DFT results

When a (112̄0)-oriented GaAl₂P₂As surface (P3m1, no. 156) (7.8 Å film) is calculated with GGA-PBEsol, the conduction band minimum below the vacuum level is 4.35 eV.
Measurements on SnS (Pnma) find an electron affinity of 3.65 eV (single crystal, 300 K, XPS and IPES). When the (110) face of tin(II) sulfide (SnS) (Pnma, no. 62) (9.4 Å film) is calculated with HSE06@PBE, the conduction band minimum below the vacuum level is 4.18 eV.
We ran GGA-PBE on a 2D slab of HfSSe (Cm, no. 8) (1 layer) and found that its conduction band minimum below the vacuum level is 5.11 eV.
We ran r²SCAN on a substitutional P dopant (PC) in a sheet of carbon (C) (1 in 32) and found that its conduction band minimum below the vacuum level is 4.06 eV.